DFT results

a collision-limit estimate on PBE0-D3(BJ) gives the gas-phase reaction LaCp2Br → LaCp2 + Br (remark: not checked against measurements) a log10(k∞,max/s⁻¹) at 200 °C of -35.0, a log10(k∞,max/s⁻¹) at 300 °C of -26.2 and a log10(k∞,max/s⁻¹) at 400 °C of -19.9. ωB97M-V//r2SCAN+rVV10 gives the reaction Al* + 3 F* + 2 Hacac(g) → Al vacancy + AlF(acac)2(g) + 2 HF(g) at a top Al atom (originally bonded to 5 F) on amorphous AlF3 (1.39 nm² cell) (remark: r2SCAN+rVV10 missed its lab check on which materials etch; one site of one small amorphous model) a net reaction energy per atom removed of 3.02 eV. r2SCAN on r2SCAN+rVV10 geometries gives a free-standing (100) film of 6 cation layers cut from rutile (P42/mnm) SnO2 (2×1 cell, with 1 × (O replaced by 2 F) on each face per 30 Å² cell) (remark: not checked against measurements) a γ$_{surf}$ (mean of both faces, relative to the crystal and free HF and H2O at 0 K) of 0.67 J/m^2, an energy relative to the bulk rutile (P42/mnm) phase and free HF and H2O at 0 K of 211.0 meV per cation, a total-energy change per oxygen atom of the bare film replaced by 2 F, with uptake of HF and release of H$_2$O (exothermic if negative) of -1.490 eV and an abs(E$_{vac}$(top face) − E$_{vac}$(bottom face)) of 0.00 eV. r2SCAN+rVV10 gives a free-standing (101) film of 8 cation layers cut from polar orthorhombic (Pca21) HfO2 (polar axis c, with 1 × (O replaced by 2 Cl) on each face per 36 Å² cell, faces named by its polarization as cut) (remark: not checked against measurements; the film left that phase as it relaxed, and what it became depends on the search) a CN_eff (cation layer 1 from the polarization's positive face) of 5.8, a CN_eff (cation layer 2 from the polarization's positive face) of 6.3, a CN_eff (cation layer 3 from the polarization's positive face) of 6.8, a CN_eff (cation layer 4 from the polarization's positive face) of 6.8, a CN_eff (cation layer 5 from the polarization's positive face) of 6.8 and a CN_eff (cation layer 6 from the polarization's positive face) of 6.8. optB88-vdW//r2SCAN+rVV10 predicts that the reaction [C5H7O2]* + WF6 → F* + [C5H7O2]WF5 at a full inhibitor layer of acetylacetone (enol) (bound by Hacac + NH2* → C5H7O2* + NH3; 3.4 per nm²) on amorphous Si3N4 with 4.3 NH2 and 4.3 NH per nm² (1.16 nm² cell) (remark: not checked against measurements; a higher saddle may lie on the way; an unconfirmed saddle; its edge-sharing tetrahedra may be unusually reactive; one patch of a glass that a learned potential made; the slab has a lower form) has a transition-state energy relative to the separated reactants of 2.59 eV and a barrier height measured from the adsorbed state of 3.04 eV. ωB97X-D3(BJ) predicts that gaseous OsBr⁻ (quintet, anion of: osmium monobromide) has an osmium–bromine distance of 2.515 angstrom. DFT-HSE06 gives ruthenium at the barium position in tetragonal perovskite BaTiO$_3$ (remark: the perfect host is probably unstable at 0 K; less sure for a partly filled d or f shell; the host's gap is unsure) a (0/1-) acceptor level above the valence band of 2.82 eV and a (0/1-) acceptor level below the conduction band of 0.55 eV. r2SCAN+rVV10 predicts that Cl2 adsorbed on bare C54-TiSi2(001) (coverage 0.64 per nm², reacted: split into 2 × Cl (on Ti), 1 Cl-Cl bond opened) (remark: the thin slab distorts; the surface is metastable, as it has a lower form) has a shortest bond length between an Cl atom of the adsorbate and an Ti atom of the surface of 2.26 angstrom.